| compound | case | functional | remark | minimum internuclear distance r_min(Te–C) [Å] |
|---|---|---|---|---|
| gaseous TeEt2⁻ | doublet, in loosely held pieces, anion of: diethyltellurium | ωB97X-D3(BJ) | the ion is at best metastable | 2.165 |